Simulation summary

Formula; Case; Theory; Remark; C_Q(¹⁷O) [MHz]; ηQ
amorphous-phase InGaZnO₄; "O atom (bonded to 1 In, 1 Ga and 2 Zn; 2.61 Å from the defect) at an O vacancy holding one H (charge -1; as H on metal; the missing O was bonded to 1 In, 2 Ga and 1 Zn; nearest metals Ga at 2.0 Å, Zn at 2.0 Å, Ga at 2.2 Å, In at 2.4 Å and Zn at 3.3 Å)"; DFT-r2SCAN; "such values missed their lab check; a learned potential made the glass; it may ionize in a larger cell; metals trap two of the electrons, and in HSE06 such forms are almost never as stable as charge +1"; 3.76; 0.66